Computed values

Pd6S in P-31c, no. 163 by r²SCAN+rVV10, from the Fermi surface → mean plasma frequency 3.42 eV
Mg2Ir5ZnB2 in P4/mbm, no. 127 by GGA-PBEsol → mean linear thermal expansion at 300 K in the full quasi-harmonic approximation by PBEsol 8.8 10⁻⁶/K, share of the other modes' expansion at 300 K that stiffening modes cancel, by PBEsol 0.0 %
MgCuSn3P5 in C2, no. 5 by r²SCAN+rVV10 → electron effective mass 0.10 electron masses
MgInGaSe4 in I-4, no. 82 by DD-r²SCANH with spin-orbit coupling → excess of the least direct gap over the band gap by DD-r2SCANH 0.00 eV
Ca2MgPd3 in R-3m, no. 166 by r²SCAN → magnetic moment 0.00 μB per atom
LaLuP2O8 in Pc, no. 7, temperature: 300 by Boltzmann equation in PET-OMat, on a structure that the potential relaxed and DFT didn't → mean lattice thermal conductivity at 300 K by the Boltzmann equation in a learned potential 1.91 W/(m K), lattice thermal conductivity in its best direction at 300 K by the Boltzmann equation in a learned potential 2.26 W/(m K), lattice thermal conductivity in its worst direction at 300 K by the Boltzmann equation in a learned potential 1.73 W/(m K), ratio of the best direction's lattice thermal conductivity to the worst's at 300 K by the Boltzmann equation in a learned potential 1.31, mean lattice thermal conductivity with one isotope of each element at 300 K by the Boltzmann equation in a learned potential 1.92 W/(m K), mean width of the phonons, as a share of their frequency, at 300 K by the Boltzmann equation in a learned potential 2.5 %
Cs2RbHgH4F in I4/mcm, no. 140 by r²SCAN → least direct gap in r2SCAN, from whose bands the model starts 3.93 eV
cotunnite-type CaCl2 in Pnma by r²SCAN, of the electrons alone → birefringence 0.005, refractive index 1.799; vs observed: CaCl2 (hydrophilite, Pnnm): refractive index = 1.605 (at 589 nm)
Sr2NiCu in P63/mmc by anisotropic Eliashberg theory in r²SCAN → superconducting temperature by anisotropic Eliashberg theory in r2SCAN 0.0 K
AgBi2S3Cl in P21/m, no. 11 by r²SCAN → formation energy -0.48 eV per atom
BaSnH in Cmcm by r²SCAN → formation energy -0.63 eV per atom
InTa2S4 in R-3m, no. 166 by r²SCAN+rVV10 → density 7.11 g/cm³, energy above competing phases 18 meV/atom, cohesive energy 5.62 eV/atom, states at Fermi level 0.47 per eV per atom
KSnH3 in Cm by r²SCAN+rVV10 → calculated band gap 2.28 eV
Cs2RbBiCl6 in R-3, no. 148 by r²SCAN+rVV10 → magnetic moment 0.00 μB per atom
TeO3 in Pnma, no. 62 by HSE06 → calculated least direct gap 2.88 eV
YSBr in Pmmn, no. 59 by HSE06+D3 → volume 27.9 Å³ per atom
BiThTe in P4/nmm by anisotropic Eliashberg theory in PBEsol → superconducting temperature by anisotropic Eliashberg theory 0.0 K
ZnGa2AsP2H3Se in Pm, no. 6 by HSE06 → calculated least direct gap 2.47 eV, density 3.75 g/cm³, energy above competing phases 32 meV/atom
CsInTiCl6 in F-43m, no. 216 by rev-vdW-DF2 → magnetic moment 0.00 μB per atom
TlSbO2 in P4mm, no. 99 by HSE06 → calculated band gap 2.38 eV
TaO(AsO4) in Pnma, no. 62 by r²SCAN → density 5.81 g/cm³, energy above competing phases -49 meV/atom, cohesive energy 5.79 eV/atom
K2Be2O3 in R-3m by HSE06 → calculated band gap 3.82 eV
NaLuO2 in R-3m, no. 166 by HSE06 → calculated band gap 5.69 eV
RaBaPt2 in P-6m2, no. 187 by anisotropic Eliashberg theory in r²SCAN → superconducting temperature by anisotropic Eliashberg theory in r2SCAN 0.0 K